Simulation summary

We ran PBE on cesium gallium telluride (CsGaTe₂) (space group C2/c) and found that its mean interatomic distance between tellurium and its 2 nearest neighbouring atoms is 2.666 angstrom.

When the (110) surface plane of beryllium zinc oxide (BeZnO₂) (space group I4̄2d) (6.1-Å-thick slab) is calculated with PBE, the calculated bandgap energy is 2.65 eV.